A random solid solution of Sn$_{0.875}$Rh$_{0.125}$S [No. 62] was studied in r²SCAN+rVV10 (remark: The cell didn't keep the structure that is given, since its atoms moved up to 1.4 Å from their sites, so its values are those of a distorted form), where its formation energy per atom equals -0.45 eV/atom.
Within r²SCAN, a random solid solution of Sc(Ni$_{0.75}$Pd$_{0.25}$)$_{2}$Sn [No. 225] is found to have a ⟨d$_{NN}$(Sc–Ni)⟩ of 2.72 Å, a ⟨d$_{NN}$(Sc–Pd)⟩ of 2.76 Å, a ⟨d$_{NN}$(Ni–Sn)⟩ of 2.71 Å and a ⟨d$_{NN}$(Pd–Sn)⟩ of 2.78 Å.
Within r²SCAN with HSE06 band edges, P$_{\mathrm{S}}$ in cubic zinc(II) sulfide is found to have a double donor level (2+/1+) above E$_{v}$ of 0.08 eV, a double donor level (2+/1+) below E$_{c}$ of 3.29 eV, an acceptor level (0/1-) above E$_{v}$ of 1.01 eV and an acceptor level (0/1-) below E$_{c}$ of 2.36 eV. Measurements on ZnS (phase not stated) find a defect level above the valence band of 550 meV (for P, acceptor).
Within r²SCAN with HSE06 band edges, Cd vacancy in CdZn7Se8 [F-43m] (in the growth that favours it most) (remark: further charges may be stable) is found to have an E$_{form}$ at the VBM (q = +4) of 2.04 eV, an E$_{form}$ at the VBM (q = +3) of 1.45 eV, an E$_{form}$ at the VBM (q = +2) of 1.29 eV, an E$_{form}$ at the VBM (q = 0) of 1.94 eV, an E$_{form}$ at the VBM (q = -1) of 2.24 eV and an E$_{form}$ at the VBM (q = -2) of 3.22 eV.
Within HSE06, V$_{\mathrm{Y}}$ in monoclinic Rb$_{2}$ScTe$_{4}$Y [No. 10] is found to have a transition level (1-/3-) above E$_{v}$ of 0.90 eV and a transition level (1-/3-) below E$_{c}$ of 0.86 eV.
Within r²SCAN with HSE06 band edges, Cr$_{\mathrm{Ge}}$ in spinel germanium(IV) nitride (at (0.12, 0.12, 0.12), Wyckoff 8a) (remark: further charges may be stable) is found to have a free-to-bound emission linewidth at 300 K (electron capture in charge state +2) of 0.53 eV.
Within HSE06, Te$_{\mathrm{As}}$ in tetragonal cadmium diarsenide (CdAs$_{2}$) [No. 98] (remark: further charges may be stable) is found to have a donor level (1+/0) above E$_{v}$ of 0.93 eV and a donor level (1+/0) below E$_{c}$ of 0.00 eV.
Within r²SCAN, the cubic AlAu$_{4}$(111) surface [No. 198] (terminated by 3 Au, with 3 Al beneath) is found to have a work function φ of 4.95 eV.
Zn$_{\mathrm{Si}}$ in chalcopyrite zinc silicon arsenide (growth conditions most conducive to defect formation) was studied in r²SCAN with HSE06 band edges, where its defect formation energy E^f for a mid-gap Fermi level equals 0.06 eV.
beta-pearl ash [No. 15] was studied in r²SCAN with HSE06 band edges (remark: only lower bounds), where its n-type doping limit below the CBM equals 0.81 eV.
the Ni$_{16}$Si$_{7}$V$_{6}$ G-phase(100) surface (terminated by a half-occupied layer of Si, with V beneath) was studied in r²SCAN, where its surface formation energy equals 2.42 J/m^2.
the orthorhombic Al$_{4}$La$_{2}$Pt$_{3}$Si$_{2}$(010) surface [No. 65] (terminated by a half-occupied layer of La, with Si beneath and, on the other side, terminated by a half-occupied layer of La, with Pt beneath) was studied in r²SCAN, where its average surface formation energy equals 1.55 J/m^2 and its azimuthally averaged mean surface stress (tensile > 0) equals 1.0 N/m.
Within HSE06, P on Si's site next to interstitial H in beta-Si3N4 [P63/m] is found to have a binding energy of the complex (isolated defects minus complex) for (P$_{\mathrm{Si}}$-H$_{\mathrm{i}}$)$^{••}$ from P$_{\mathrm{Si}}^{•}$ + H$_{\mathrm{i}}^{•}$ of -0.63 eV, a binding energy of the complex (isolated defects minus complex) for (P$_{\mathrm{Si}}$-H$_{\mathrm{i}}$)$^{×}$ from P$_{\mathrm{Si}}^{•}$ + H$_{\mathrm{i}}$′ of 1.43 eV and a binding energy of the complex (isolated defects minus complex) for (P$_{\mathrm{Si}}$-H$_{\mathrm{i}}$)′′ from P$_{\mathrm{Si}}$′ + H$_{\mathrm{i}}$′ of 0.83 eV.
Within r²SCAN with HSE06 band edges, V$_{\mathrm{Zn}}$ in tetragonal S$_{4}$SeZn$_{5}$ [No. 119] (4e (0, 0, 0.2), under optimal growth conditions for forming this defect) (remark: further charges may be stable) is found to have an E$_{form}$ at the VBM (q = +4) of 2.35 eV, an E$_{form}$ at the VBM (q = +3) of 1.78 eV, an E$_{form}$ at the VBM (q = +2) of 1.60 eV, an E$_{form}$ at the VBM (q = 0) of 2.35 eV, an E$_{form}$ at the VBM (q = -1) of 2.83 eV and an E$_{form}$ at the VBM (q = -2) of 4.18 eV.
Within r²SCAN with HSE06 band edges, C$_{\mathrm{P}}$ in monoclinic P$_{14}$Sr$_{3}$ [No. 14] (site multiplicity 4, Wyckoff letter e, coordinates 0.25 0.0 0.68) is found to have a number of unpaired electrons per defect of charge +1 of 0.00, a number of unpaired electrons per defect of charge 0 of 1 and a number of unpaired electrons per defect of charge -1 of 0.00.
O$_{\mathrm{P}}$ in monoclinic Ba$_{3}$In$_{2}$P$_{4}$ [No. 15] (8f site at (0.16, 0.09, 0.57)) was studied in HSE06 (remark: further charges may be stable), where its transition level (1+/1-) above E$_{v}$ equals 1.12 eV and its transition level (1+/1-) below E$_{c}$ equals 0.70 eV.
the trigonal NO$_{2}$Ti$_{6}$(0001) surface [No. 162] (terminated by 3 Ti, with N beneath) was studied in r²SCAN, where its work function φ equals 4.56 eV.
The (001) surface of La2Mn2O3Se2 [I4/mmm] (ending in half a plane of Se over La, from the bulk band edges) was studied in r²SCAN, where its conduction band minimum below the vacuum level equals 3.91 eV.
Within r²SCAN with HSE06 band edges, C$_{\mathrm{P}}$ in cubic As$_{7}$Ga$_{8}$P [No. 216] (growth conditions most conducive to defect formation) is found to have an E$_{form}$ at the VBM (q = 0) of 2.21 eV and an E$_{form}$ at the VBM (q = -1) of 2.24 eV.
V$_{\mathrm{Si}}$ in trigonal InSiTe$_{3}$ [No. 162] was studied in r²SCAN+rVV10 with HSE06 band edges (remark: further charges may be stable), where its transition level (2+/0) above E$_{v}$ equals 0.67 eV, its transition level (2+/0) below E$_{c}$ equals 0.28 eV, its transition level (0/2-) above E$_{v}$ equals 0.68 eV and its transition level (0/2-) below E$_{c}$ equals 0.27 eV.
triclinic Ba$_{8}$Bi$_{4}$O$_{17}$ [No. 1] was studied in r²SCAN, where its computed E$_{g}$^dir (with SOC) equals 1.68 eV.
Within r²SCAN+rVV10, the orthorhombic Bi$_{3}$In$_{3}$Sr$_{2}$(001) surface [No. 47] (In-terminated, with Sr beneath) is found to have a work function φ of 2.53 eV.
O vacancy in Ba3CdTa2O9 [P-3m1] (site 6i at 0.18 0.82 0.69) was studied in r²SCAN with HSE06 band edges (remark: further charges may be stable), where its ZPL for capture of a valence-band hole (initial charge state 0) equals 3.34 eV, its reorganization energy for hole capture by the q = 0 defect equals 1.29 eV, its average vibrational quantum for hole capture by a center of charge 0 equals 44 meV, its lower bound on the Huang–Rhys factor S for hole capture in charge state 0 equals 29.2, its classical barrier height E$_{b}$ for nonradiative h⁺ capture at q = 0 equals 0.81 eV and its free-to-bound emission peak (radiative hole capture, initial q = 0) equals 2.04 eV.
Within r²SCAN, the orthorhombic PtScZn(130) surface [No. 63] (Pt-terminated, with Sc beneath) is found to have a surface formation energy of 1.33 J/m^2.